First-principles data

| Crystal | Space group | Functional | Remark | Formation energy [eV per atom] |
|---|---|---|---|---|
| hexagonal indium manganese iron oxide (In$_{2}$MnFeO$_{6}$) | P$\bar{6}$m2 | r2SCAN | not the ground state; doubtful: it includes the strain energy of another functional's geometry | -1.83 |